With r²SCAN, we obtain for tetragonal Mn<sub>2</sub>FeGeN (space group P4/mmm) a second-order elastic constant C<sub>11</sub> of 225 GPa, a second-order elastic constant C<sub>12</sub> of 35.6 GPa, a second-order elastic constant C<sub>13</sub> of 63.1 GPa, a second-order elastic constant C<sub>33</sub> of 298 GPa, a second-order elastic constant C<sub>44</sub> of 47.9 GPa and a second-order elastic constant C<sub>66</sub> of 48.2 GPa.
With r²SCAN, we obtain for tetragonal Dy<sub>5</sub>Ni<sub>2</sub>Sb (space group I4/mcm) a second-order elastic constant C<sub>11</sub> of 96.3 GPa, a second-order elastic constant C<sub>12</sub> of 58.4 GPa, a second-order elastic constant C<sub>13</sub> of 57.1 GPa, a second-order elastic constant C<sub>33</sub> of 82.9 GPa, a second-order elastic constant C<sub>44</sub> of 36.4 GPa and a second-order elastic constant C<sub>66</sub> of 23.7 GPa.
Calculations on SnBr4 (space group P21/c) with r2SCAN+rVV10 yield a second-order elastic constant C<sub>11</sub> of 14.8 GPa, a second-order elastic constant C<sub>12</sub> of 5.1 GPa, a second-order elastic constant C<sub>13</sub> of 4.9 GPa, a second-order elastic constant C<sub>22</sub> of 15.1 GPa, a second-order elastic constant C<sub>23</sub> of 4.9 GPa and a second-order elastic constant C<sub>33</sub> of 15.2 GPa.
With r²SCAN, we obtain for monoclinic Pd<sub>8</sub>Pt<sub>2</sub>Ag (space group C2/m) a second-order elastic constant C<sub>44</sub> of 78.6 GPa, a second-order elastic constant C<sub>55</sub> of 38.1 GPa, a second-order elastic constant C<sub>66</sub> of 78.0 GPa, a second-order elastic constant C<sub>15</sub> of -17.2 GPa, a second-order elastic constant C<sub>25</sub> of 0.7 GPa and a second-order elastic constant C<sub>35</sub> of 18.2 GPa.